With DFT-r2SCAN, we obtain for an O atom (bonded to 2 In and 1 Ga; 3.12 Å from the defect) at an O vacancy (charge 0; the missing O was bonded to 1 Ga and 2 Zn; nearest metals Zn at 1.4 Å, Zn at 1.6 Å, Ga at 1.6 Å, Zn at 3.5 Å and Ga at 3.6 Å) in low-density amorphous InGaZnO$_{4}$ (5.24 g/cm³) (remark: not checked against measurements; a learned potential made the glass; with the core hole its sign may differ) an initial-state O 1s core-level binding energy shift relative to the O average in the defect-free film of -0.46 eV and an initial-state O 1s core-level binding energy shift relative to the same atom in the defect-free structure of -0.03 eV.